Within ωB97M-V/SMD//B3LYP-D4, Al(OH)2(H2O)-NHAl(OH)2(H2O) (AlN cluster model) + HF + H3O⁺ at TS1 of aqueous Al-N bond cleavage (3 further explicit waters, etchant at 1 mol/L, its parts already together, a path on which the metal first binds the new group; at this point: Al-F forms) is found to have a Al-N Wiberg bond order (bond to the leaving group) of 0.46, an intrinsic atomic orbital charge on the central Al of 1.49 e, an intrinsic atomic orbital charge on the leaving N of -1.04 e and a Al-F Wiberg bond order (forming bond) of 0.15.
Within optB88-vdW//rev-vdW-DF2, the reaction N2H4* → NH2NH* + H* on Rh(111) precovered with 1.9 (EtCp) per nm² (1.57 nm² cell) (remark: not checked against measurements) is found to have a reaction energy (each species adsorbed separately) of -0.18 eV.
Within LAK ΔSCF on r²SCAN geometries, an O atom (of a hydroxyl; neighbours In at 2.18 Å (which has 6 O), In at 2.20 Å (6 O), In at 2.24 Å (6 O); H at 1.022 Å; 1.02 Å from the defect) at interstitial H (charge +1; as a hydroxyl; nearest metals In at 2.4 Å, In at 2.4 Å, In at 2.8 Å, In at 2.9 Å and In at 2.9 Å) in In-Ga-O in the amorphous phase (In:Ga at. ratio 3:1) (remark: a learned potential made the glass; without the cell's charged background, about 0.2 eV higher per unit of positive charge) is found to have a core-level O 1s binding-energy shift (relative to its element's mean in the defect-free film) of 1.28 eV.
Within LC-ωPBE-D3(BJ)/SMD//B3LYP-D4, the aqueous cleavage of the Si-Si bond of Si(OH)3-Si(GeH3)3 (a cluster model of SiGe) by OH⁻ (3 further explicit waters, etchant at 1 mol/L, associative path) (remark: this method missed its lab check; in ωB97M-V/SMD it lies below a neighboring minimum, so is no barrier from that side) is found to have a Gibbs energy of the second transition state relative to the separated reactants (Si-Si breaks, 25 °C) of 24.1 kJ/mol.
An O atom (bonded to 3 Ga; 2.47 Å from the defect) at interstitial H (charge -1; as a hydroxyl; nearest metals Ga at 2.4 Å, Ga at 2.4 Å, Ga at 2.6 Å, Ga at 2.6 Å and Ga at 2.6 Å) in amorphous-phase Ga2O3 was studied in DFT-r2SCAN (remark: such values missed their lab check; a learned potential made the glass; metals trap two of the electrons; includes a lasting rearrangement of the glass), where its quadrupole coupling C_Q of ¹⁷O equals 6.44 MHz and its field-gradient asymmetry η equals 0.21.
Within DFT-r2SCAN, an O atom (bonded to 1 In, 1 Ga and 1 Zn; to 2 In, 1 Ga and 1 Zn without the defect; 2.43 Å from the defect) at an O vacancy (charge 0; the missing O was bonded to 2 In and 1 Zn; nearest metals In at 1.9 Å, Zn at 2.3 Å, Zn at 2.6 Å, In at 2.7 Å and Zn at 3.2 Å) in amorphous In-Ga-Zn oxide (In:Ga:Zn = 2:1:2) (remark: such values missed their lab check; a learned potential made the glass; it may ionize in a larger cell) is found to have a quadrupole coupling C_Q of ¹⁷O of 4.21 MHz and a field-gradient asymmetry η of 0.59.
Within RPBE on rescaled r²SCAN geometries, O(i) in niobium disilicide in P6_222 (most favorable site, O 2-fold coordinated to Si, μ_O referenced to H2O consumed and H2 formed) (remark: not checked against measurements) is found to have a solution energy (without zero-point energy) of 2.51 eV and a solution energy (with zero-point energy from r2SCAN) of 2.30 eV.
Within LC-ωPBE-D3(BJ)/SMD//B3LYP-D4, hydrolysis of the W–O bond in the WO3 cluster model WO2(OH)-OWO2OH by H2O in aqueous solution (no extra explicit H2O, [etchant] = 1 M, hydrolytic pathway) (remark: this method missed its lab check; the metal has fewer neighbors than in many solids, so may react far more easily than its film; the metal may hold too few waters; ωB97M-V's barriers on metals are below measured ones; forms with a further bridge, which can be much lower, were left out) is found to have a Gibbs energy barrier at 25 °C (largest rise from the reactants or any minimum reached first) of 27.8 kJ/mol and a log10 of the Eyring rate per bond in s⁻¹ (25 °C, in pure water) of 7.9.
Within DD-PBE0 on HSE06 geometries, Ge on Zr's site next to Sc on Zr's site in monoclinic ZrO2 in P21/c (charge 0, spin 1/2, about C1 symmetry, nucleus: Zr with 7 O at 2.08 to 2.22 Å, 3.17 Å from the atom with the most spin) (remark: a lower, rearranged state exists) is found to have a quadrupole coupling eQVzz/h of ⁹¹Zr of -24.8 MHz and a net spin on the atom (in its Voronoi cell) of -0.005 electrons.
gaseous TeMe(OSiMe3) (name: methyl(trimethylsiloxo)tellurium) was studied in B2GP-PLYP-D3(BJ)//ωB97X-D3(BJ) (remark: not checked against measurements), where its vertical ionization energy equals 7.77 eV, its adiabatic ionization energy equals 7.44 eV, its adiabatic electron affinity equals 0.83 eV and its anion vertical detachment energy equals 2.08 eV.
Within HSE06 + one-dimensional multiphonon theory, Mn on Y's site in cubic Y2O3 in Ia-3 (on the Y site with 6 O neighbours at a mean 2.28 Å, net spin 3 μB at charge +1 and 4 μB at charge 0) (remark: from an extrapolated curve; other routes probably dominate; depends on where the coupling is taken; such values missed their lab check badly, and real capture can be far faster) is found to have a direct multiphonon capture cross-section at 300 K (electron capture at charge +1) of 2.5e-21 cm², a direct multiphonon capture cross-section at 150 K (electron capture at charge +1) of 3.4e-22 cm², a direct multiphonon capture cross-section at 450 K (electron capture at charge +1) of 3e-20 cm², a direct multiphonon capture coefficient at 300 K (electron capture at charge +1) of 4.1e-14 cm³/s and an activation energy of the capture cross-section near 300 K (electron capture at charge +1) of 0.13 eV.
The recoil ejection of SiF2 from the surface of reconstructed amorphous SiO2 surface with free OH, with 5.5 HF/nm² added (SiF2 with 2 Si-O bonds to the surface given a translational kick straight out along the normal, its Si starting 2.10 Å under the highest atom, in a 1.45 nm² cell at 0 K) was studied in PBEsol on r²SCAN geometries (remark: not checked against measurements; a learned potential made the glass), where its frozen-atom removal energy (to take neutral SiF2 far away with every atom frozen) equals 10.53 eV.
interstitial H in the near-interface region of the Al2O3/In-terminated InP(001) system (6.1 Å into the InP from interface 2, the lower cation-terminated (001) face of InP against Al2O3, bonded to 1 P at charge +1, bonded to 1 In at charge -1) was studied in DFT-r2SCAN (remark: one site in one model; shallow levels aren't counted), where its stable charge across the gap of InP equals 1 e.
polar Pca2₁ Hf0.5Zr0.5O2 containing Sr on 3.12% of cation sites together with compensating O-site vacancies on 1.56% of O sites (Zr16Hf15SrO63 SQS (one configuration), (001) film strained biaxially by -3%, collective polarization reversal, o-t-o path) was studied in HSE06 on r²SCAN+rVV10 geometries (remark: not checked against measurements), where its switching barrier equals 52.2 meV per formula unit.
Within transition-state theory with Eckart tunneling on r²SCAN-D4//ωB97X-D3(BJ), the gas-phase reaction MoH2Cp2 + Si(OOH)(OSiH3)3 → MoH(OOSi(OSiH3)3)Cp2 + H2 (second reactant: a molecular model of a hydroperoxide; surface modeled: silica) (remark: not checked against measurements; another of the model's groups binds in the highest saddle, which may lie too low) is found to have a log10 of the rate constant in cm³ molecule⁻¹ s⁻¹ (100 °C, high-pressure limit) of -33.1, a log10 of the rate constant in cm³ molecule⁻¹ s⁻¹ (200 °C, high-pressure limit) of -29.6, a log10 of the rate constant in cm³ molecule⁻¹ s⁻¹ (300 °C, high-pressure limit) of -27.3 and a log10 of the rate constant in cm³ molecule⁻¹ s⁻¹ (400 °C, high-pressure limit) of -25.6.
Within rev-vdW-DF2 with HSE06 band edges, Si(i) in ordered In0.25Al0.75P in P-43m (ordered compound, μ_i set to the pure elements) (remark: a lower state may be missing; not checked against measurements) is found to have a formation energy with Fermi level in mid gap of 3.57 eV and a most stable charge with Fermi level in mid gap of 2 e.
a regular Ge-Ge bond with added H near the interface of GeO2 on Ge(001) (depth in Ge = 1.1 Å, relative to interface 1) was studied in DFT-r2SCAN (remark: one site in one model; one charge is only metastable; the passivant doesn't stay bonded at the defect; the defect moves or rebonds away from this site; includes a wider rearrangement of the stack; the same calculation in HSE06 missed its lab check), where its transition level above valence band of Ge (0/-1) equals -0.13 eV.
Within DFT-PBEsol, Mg at the Ru(0001)/bcc Ta(110) coincidence interface (one solute atom per 0.76 nm², with Ta strained 0.2% and -1.8% to fit a 6:5 surface-cell match at 19.5° rotation) (remark: not checked against measurements; an idealized interface, with no sites tried inside the Ta) is found to have a segregation energy from a substitutional site in bulk Ru (negative if bound) (most stable site) of -0.35 eV.
Within LAK on r²SCAN geometries, a Zn atom (bonded to 3 O and 1 H; to 4 O without the defect; 1.66 Å from the defect) at interstitial H (charge -1; as H on metal; nearest metals Zn at 1.6 Å, Zn at 1.7 Å, Zn at 2.3 Å, Zn at 2.5 Å and Ga at 2.9 Å) in Ga-Zn-O in the amorphous phase (Ga:Zn at. ratio 1:2) (remark: such values missed their lab check; a learned potential made the glass; usually not the lowest form at this charge) is found to have a quadrupole coupling C_Q of ⁶⁷Zn of -30.0 MHz.
Within r²SCAN on r²SCAN+rVV10 geometries, an O atom (in C2H3O2; bonded to C; accepting an H bond from N) of reacted acetic acid (split into C2H3O2 (on Si) and H (on N)) on amorphous Si3N4 with 4.3 F and 4.3 NH per nm² (coverage 0.86 per nm²) (remark: one small patch, and a learned potential made the glass; the surface is metastable, as it has a lower form; other products may be lower) is found to have a Bader charge of O (ground state) of -1.23 e, a Bader charge of O (with the core hole, counting its charge) of -0.69 e and an adsorbate's gain of Bader electrons with the core hole (which overstates the charge transfer) of 0.16.
a cluster of 6 cobalt atoms on the bare La2O3(0001) surface, hexagonal polymorph (adsorption only, no surface reaction) was studied in rev-vdW-DF2 (remark: the same calculation in r2SCAN+rVV10 missed its lab check), where its energy of the heaped or upright form less the flat-lying form equals -0.72 eV.
Within DFT-HSE06, Ta(i) in rhombohedral bismuth(III) telluride (remark: a lower state may be missing; a charge may not be stable; this method missed its lab check on levels) is found to have a zero phonon line (electron capture at charge +4) of 0.56 eV, a relaxation energy (electron capture at charge +4) of 0.08 eV, an emission peak if radiative (electron capture at charge +4) of 0.49 eV and an emission width at 300 K (electron capture at charge +4) of 0.15 eV.
polar orthorhombic (Pca21) ZrO2 with Mg on 6.25% of the cation sites and compensating vacancies on 3.12% of the O sites ((001) film at 0% biaxial strain, one quasi-random Zr30Mg2O62 cell, uniform polarization reversal through the tetragonal structure) was studied in DFT-r2SCAN (remark: the same calculation in r2SCAN+rVV10 missed its lab check; the polar phase is strongly distorted; probably an upper bound; real films switch at far lower fields), where its intrinsic coercive field from the path's steepest slope (forward) equals 7.6 MV/cm and its intrinsic coercive field from the path's steepest slope (backward) equals 6.3 MV/cm.
Within transition-state theory on HSE06-D3(BJ)//r²SCAN+rVV10, the etch step *GaBr2 + HBr(g) → *GaBr2-Br + H (on 1 As), where Br is shared with In (HBr splitting its H-Br bond; once the site has reacted with 2 HBr) on clean (110) facet of In0.5Ga0.5As (simulation cell of 1.46 nm²) (remark: not checked against measurements; the alloy is an ordered stand-in; the molecule first splits at other atoms) is found to have a log10 of the rate of crossing the barrier in s⁻¹ (from the gas at 1 Torr, per free site, 600 °C) of 4.6, a log10 of the rate constant of crossing the barrier in s⁻¹ (from an intermediate, 25 °C) of -6.0, a log10 of the rate constant of crossing the barrier in s⁻¹ (from an intermediate, 250 °C) of 2.0 and a log10 of the rate constant of crossing the barrier in s⁻¹ (from an intermediate, 600 °C) of 6.3.